Simulation summary

| Formula | Symmetry | System | Functional | Calculated band-gap energy [eV] | measured |
|---|---|---|---|---|---|
| Ag7PbP3S12 | P21/c | on the r2SCAN structure | G0W0@r²SCAN, plus r²SCAN's shift by spin-orbit coupling | 2.54 | Ag7PbP3S12 (monoclinic): band gap = 2.09 eV |